Calculated properties

Task: estimate the BEEF-vdW result for orthorhombic Ru3CuPtNi7 [Pmmm, No. 47].
Answer: atomic volume 12.3 Å3/atom

Task: estimate the HSE06 result for Ga4As3N [Pm-3m].
Answer: calculated bandgap 0.00 eV

Task: estimate the r²SCAN result for monoclinic Pb3Sn2CdS6 [C2/m, No. 12].
Answer: incompressibility 41 GPa

Q: What does vdW-DF-cx give for rhombohedral RbYIn2I6 [R3, No. 146] (remark: doubtful: it includes the strain energy of another functional's geometry)?
A: The formation enthalpy is -1.39 eV atom⁻¹.

Task: estimate the PBEsol result for trigonal TaTi2SiC4 [P3m1, No. 156] (-4.5% isotropic strain within the (10-10) plane).
Answer: N(E) within ~0.2 eV of E_F 0.262 states/eV per atom, strain energy 49.56 meV per atom and average of the two in-plane principal stresses (tension taken as positive) -14.04 GPa

Task: estimate the HSE06 result for tetragonal Al2Te3 [I41md, No. 109].
Answer: lattice parameter a 7.737 Å, unit-cell parameter c 11.98 Å, mass per unit volume 4.046 g/cc and nearest-neighbor distance averaged over all atoms 2.601 Å
In experiments on Al2Te3 (hexagonal), the density is 4.5 g/cm³ (298 K).

Q: What does PBEsol give for tetragonal Sr2ScTaO6 [P4/mmm, No. 123] (in the unit cell of Ba2ScTaO6)?
A: The lowest optical phonon frequency at Γ (imaginary shown as negative) is -101.9 cm⁻¹, the average electronic part of the relative permittivity is 4.868 and the isotropically averaged refractive index n(λ → ∞) is 2.206.

Q: What does HSE06 give for cubic Li2PtCl6 [Fm-3m, No. 225]?
A: The formation enthalpy is -0.99 eV atom⁻¹.